First-principles data

gas-phase dissociative ionization e⁻ + Cu(acac)(NCMe) → Cu(NCMe)⁺ + acac + 2 e⁻, NCMe: acetonitrile, acac: acetylacetonato by r²SCAN-D4//ωB97X-D3(BJ) (remark: not checked against measurements) -> reaction threshold energy from thermochemistry at 0 K 10.13 eV